Simulation summary

Crystal  System  Theory  Remark  Result
clean Ru(0001)  reaction HfCp(NMe2)3 → C11H22HfN3* + H* (by C-H scission; HfCp(NMe2)3 = (cyclopentadienyl)tris(dimethylamido)hafnium) at a full inhibitor layer of 1,3-dimethylimidazol-2-ylidene (bound by IMe → C5H7N2* + ½ H2; 3.8 per nm²), less one molecule per cell,, 1.57 nm² cell, gas at 10 Pa  transition-state theory on rev-vdW-DF2//r²SCAN+rVV10  not checked against measurements; a product has no bond to the surface, and might desorb; assumes that the H is carried off; with estimated vibrations  log10 of the net rate per site in s⁻¹ at 150 °C, ignoring competing reactions -12.7; log10 of the net rate per site in s⁻¹ at 250 °C, ignoring competing reactions -11.6; log10 of the net rate per site in s⁻¹ at 350 °C, ignoring competing reactions -10.9
wurtzite gallium(III) nitride  H_i–P_N pair, charge +1, atom: P with 4 Ga at 2.18 to 2.25 Å, part of the defect  PBEsol ΔSCF on r²SCAN geometries  such values missed their lab check, which had only other elements  P 2p core-level binding energy shift relative to substitutional P on the Ga site in charge state +2 -5.01 eV